Computed values

crystal, symmetry, method, remark, NiSi2–PdSi2 mixing energy (Fm-3m endmembers as reference) [meV per atom]
NiPdSi4, P4/mmm, DFT (r2SCAN), doubtful: the cell and its end members may not have kept one structure, 15.19